Simulation summary

compound  system  theory  Zn–OH bond length [angstrom]  shortest Zn–OH2 bond length [angstrom]  longest Zn–O(aqua) distance [angstrom]
[Zn(OH)(H$_2$O)$_5$]+ (solvent: water)  singlet state, octahedral geometry  B3LYP-D4/C-PCM with no outer waters  1.947  2.164  2.202